Formula & Space group & Case & Functional & Remark & Result \\
\hline
pristine bixbyite Y$_2$O$_3$(111) surface & - & top Y atom (originally bonded to 5 O) carrying 1 hfac (the surface has 1 H on its O atoms), 1.94 nm² supercell & r2SCAN+rVV10 & a state may be metastable & Bader charge q of the yttrium atom 2.21 e; Σq_Bader over the ligands -0.96 e; displacement of the Y atom toward the vacuum 0.04 Å; minimum Y-surface bond length 2.15 Å; number of bonds anchoring the yttrium atom to the surface that remain 5 \\
amorphous oxide of In and Ga in the atomic ratio 1:5 & - & Ga atom (bonded to 4 O at 1.83 to 1.95 Å), quenched structure 2, no defects & HSE06 on r2SCAN geometries & such values missed their lab check; a learned potential made the glass & ⁷¹Ga quadrupolar coupling constant C_Q 22.5 MHz \\
gaseous TiC10H30N6Si in the saturated vapor over solid Ti2(C6H18N4Si)2(NMe2)4 (C6H18N4Si has SMILES CN(C)[Si]([N-2])(N(C)C)N(C)C) & - & molecular crystal, space group P-1, 1 formula unit per primitive cell & rev-vdW-DF2 & this method missed its lab check on differences between like compounds; melting and decomposition are ignored; this method overstates metal-organics' vapor pressures, on average over tenfold; this functional's sublimation energies depend on the pseudopotentials & equilibrium mole fraction at the temperature corresponding to a vapor pressure of 1 mmHg 7.4e-16 \\
the gas-phase dissociative ionization e⁻ + As(tBu) → As⁺ + tBu + 2 e⁻ & - & - & r2SCAN-D4//ωB97X-D3(BJ) & not checked against measurements; an atom's spin-orbit lowering may be too small & thermodynamic threshold (T = 0 K) 11.91 eV \\
β-Ga2O3 & C2/m & Ca on Ga's site, octahedral Ga site, charge -1, no free-carrier scattering, 1e20 defects/cm³ & HSE06 (partly with r2SCAN force constants) + T-matrix and Boltzmann transport & the same calculation in r2SCAN missed its lab check on dopants that give free carriers & mode-averaged phonon scattering rate at 1.5 THz due solely to defect-induced mass disorder 0.072 ns⁻¹; mode-averaged phonon scattering rate at 2 THz due solely to defect-induced mass disorder 0.26 ns⁻¹; mode-averaged phonon scattering rate at 3 THz due solely to defect-induced mass disorder 1.2 ns⁻¹; mode-averaged phonon scattering rate at 4 THz due solely to defect-induced mass disorder 8.1 ns⁻¹; mode-averaged phonon scattering rate at 6 THz due solely to defect-induced mass disorder 24 ns⁻¹ \\
gas-phase GeF$_2$⁺ production via e⁻ + GeF$_2$(NH$_2$) → GeF$_2$⁺ + NH$_2$ + 2e⁻ & - & - & r2SCAN-D4//ωB97X-D3(BJ) & not checked against measurements & thermodynamic threshold (T = 0 K) 12.81 eV \\
neutral P atom interacting with a second neutral P atom in vacuum & - & state: lowest found, energy reference: free atoms & scalar-relativistic PBE0 & not checked against measurements & interatomic potential at 0.4 Å 1107.5 eV; interatomic potential at 0.45 Å 811.4 eV; interatomic potential at 0.5 Å 598.0 eV; interatomic potential at 0.6 Å 343.0 eV; interatomic potential at 0.7 Å 210.9 eV; interatomic potential at 0.8 Å 136.8 eV \\
Cl-modified H-Si(111) (originally one H on each top Si, 2.6 Cl/nm² in place of H) & - & recoil ejection of SiCl from the surface, single trajectory, recoil energy 9.603 eV, whole SiCl group kicked along the outward surface normal, 3 Si–Si bonds to the surface, group's Si atom 2.08 Å below the topmost atom, 1.15 nm² cell, 0 K & r2SCAN molecular dynamics & - & ΔE$_{pot}$(t = 124.17 fs) 7.09 eV \\